| Formula | System | Method | Remark | Result |
|---|---|---|---|---|
| amorphous HfO₂ with 6.7 OH per 100 Å² of surface | reaction [C4H9S]* + Y(MeCp)3 → MeCp* + [C4H9S]Y(MeCp)2 (Y(MeCp)3 = tris(methylcyclopentadienyl)yttrium) at a full inhibitor layer of butanethiol (bound by BuSH + OH* → C4H9S* + H2O; 3.3 per nm²), less one molecule per cell,, 10 Pa gas pressure, 1.19 nm² cell | transition-state theory on rev-vdW-DF2//r²SCAN+rVV10 | not checked against measurements; from a constrained structure, not a true saddle; one patch of a glass that a learned potential made; the constraint may raise the top; the products lie above the transition state; the separated products may be too high; with estimated vibrations | log10 of the net rate per site in s⁻¹ at 150 °C, for this reaction in the absence of competing ones -16.5; log10 of the net rate per site in s⁻¹ at 250 °C, for this reaction in the absence of competing ones -13.8; log10 of the net rate per site in s⁻¹ at 350 °C, for this reaction in the absence of competing ones -12.0 |
| amorphous SiO2 with 4.1 OH per nm² | reaction O-[C3H9Si]* + Cu(hfac)2 → O-Cu(hfac)* + [C3H9Si]hfac (Cu(hfac)2 = bis(hexafluoroacetylacetonato)copper) at a full inhibitor layer of (dimethylamino)trimethylsilane (bound by SiMe3(NMe2) + H* → SiC3H9* + C2H7N; 2.8 per nm²), less one molecule per cell,, 1.45 nm² cell, gas at 10 Pa | transition-state theory on ωB97M-V//r²SCAN+rVV10 | not checked against measurements; from a constrained structure, not a true saddle; one patch of a glass that a learned potential made; the slab has a lower form; with estimated vibrations | log10 of the net rate per site in s⁻¹ at 150 °C, for this reaction in the absence of competing ones -14.0; log10 of the net rate per site in s⁻¹ at 250 °C, for this reaction in the absence of competing ones -11.8; log10 of the net rate per site in s⁻¹ at 350 °C, for this reaction in the absence of competing ones -10.3 |
| bare Ru(0001) surface | reaction NiCp2 → Ni(C5H5)* + C5H5* (NiCp2 = bis(cyclopentadienyl)nickel) at a full inhibitor layer of (dimethylamino)trimethylsilane (bound by SiMe3(NMe2) → SiC5H14N* + ½ H2; 1.9 per nm²), 10 Pa gas pressure, 1.57 nm² cell | transition-state theory on rev-vdW-DF2//r²SCAN+rVV10 | not checked against measurements; from a constrained structure, not a true saddle; the inhibitors move aside, over an unknown barrier; the top may be a constrained point on the way into the layer; with estimated vibrations | lg(k/s⁻¹) for the reaction starting from the adsorbed state, 250 °C 2.9 |
| bare W(110) surface | reaction [C6H5O3P]H* + MoCl5 → [C6H5O3P]MoCl4* + HCl at a full inhibitor layer of phenylphosphonic acid (bound by PhPO3H2 → PC6H6O3* + ½ H2; 2.0 per nm²), 10 Pa gas pressure, 1.48 nm² cell | transition-state theory on rev-vdW-DF2//r²SCAN+rVV10 | not checked against measurements; the adsorbed precursor is ionized, so this holds only at about one per cell; with estimated vibrations | Arrhenius activation energy referenced to the adsorbed state at 400 °C 0.58 eV; lg(k/s⁻¹) for the reaction starting from the adsorbed state, 400 °C 7.1 |
| clean TiN(100) | reaction [C4H7O]* + Mo(CO)6 → [C4H7O]Mo(CO)5* + CO at a full inhibitor layer of butanal (bound by butanal → C4H7O* + ½ H2; 5.6 per nm²), less one molecule per cell,, 10 Pa gas pressure, 1.78 nm² cell | transition-state theory on rev-vdW-DF2//r²SCAN+rVV10 | not checked against measurements; an unconfirmed saddle; with estimated vibrations | Arrhenius activation energy referenced to the adsorbed state at 250 °C 2.14 eV; lg(k/s⁻¹) for the reaction starting from the adsorbed state, 250 °C -10.0; log10(k_rev/s⁻¹) at 250 °C 11.0; log10 of the reactive sticking probability at 250 °C -24.2 |
| bare Cu(111) surface | reaction C8H17S* + H2 → OctSH + H* at a full inhibitor layer of 1-octanethiol (bound by OctSH → C8H17S* + ½ H2; 6.1 per nm²), 10 Pa gas pressure, 1.48 nm² cell | transition-state theory on rev-vdW-DF2//r²SCAN+rVV10 | r2SCAN+rVV10 missed its lab check on layers' densities and losses; a higher saddle may lie on the way | log10(k_rev/s⁻¹) at 250 °C 10.3; log10 of the reactive sticking probability at 250 °C -15.3 |
| amorphous Al2O3 with 7.2 F per nm² | reaction F* + HfCl4 → Cl* + HfFCl3 at a full inhibitor layer of aniline (bound by aniline → aniline*; 0.9 per nm²), 1.11 nm² cell, gas at 10 Pa | transition-state theory on ωB97M-V//r²SCAN+rVV10 | not checked against measurements; one patch of a glass that a learned potential made; the slab has a lower form; with estimated vibrations | Arrhenius activation energy referenced to the adsorbed state at 250 °C 0.28 eV; lg(k/s⁻¹) for the reaction starting from the adsorbed state, 250 °C 10.4; log10 of the reactive sticking probability at 250 °C -0.1 |